First-principles data

Task: estimate the r2SCAN with HSE06 band edges result for H_As in ordered AlSb0.125As0.875 (F-43m) (ordered alloy, 24g, Al×4 at 2.47 Å on average) (remark: a charge may not be stable).
Answer: transition level ε(-/0) measured from the VBM 1.54 eV and transition level ε(-/0) measured down from the CBM 0.11 eV